First-principles data

When a nanosheet of VCl3 (#162) (2 layers) is calculated with HSE06+D3, the net moment is 0.5 μB/atom.

We ran SevenNet-0 (machine-learned potential) on Ge substituting for Ti in B11 TiAu (P4/nmm) (1 in 16) and found that its substitution energy is 0.8 eV.

When a sheet of MnFeS2 (P-4m2) (1 layer) is calculated with HSE06+D3(BJ) (remark: doubtful), the work function is 5.8 eV.

When a neutral Ge antisite on the Sn site (site 3 of 3) in ordered Sn0.5Ge0.5Te (#5) (36-atom cell) is calculated with optB86b-vdW, the theoretical widest gap near the Fermi level is 0.252 eV and the theoretical gap between filled and empty levels is 0.252 eV.